Calculated properties

Calculations on a surface Ru atom (bonded to H and 9 Ru, and to C of the adsorbate; 1.2 Å below the adsorbate-free surface's top heavy atom) beside intact adsorbed CH3 on Ru(0001), with a quarter layer of O in hcp hollows (2×2) (coverage 0.99 per nm²) with PBEsol ΔSCF on r2SCAN+rVV10 geometries yield a binding energy of the Ru 3d5/2 photoemission line (zero at the Fermi level, calibrated using one measured line) of 279.67 eV and a binding energy offset of the ruthenium 3d5/2 photoemission peak from the substrate's own peak of -0.32 eV.

With PBEsol ΔSCF on r2SCAN+rVV10 geometries, we obtain for a surface Ru atom (bonded to H, 6 Al and 4 Ru, and to Si of the adsorbate; 0.1 Å above the adsorbate-free surface's top heavy atom; one of 2 alike) beside reacted SiH3Cl (split into SiH (on Ru), 2 × H (on Ru) and Cl (on Al and Ru)) on bare RuAl(110) surface (coverage 1.00 per nm²) (remark: its lab check passed, but had no case like this; its calibration, in a metal, may not carry over; other products may be lower) a binding energy of the Ru 3d5/2 photoemission line (zero at the Fermi level, calibrated using one measured line) of 279.01 eV.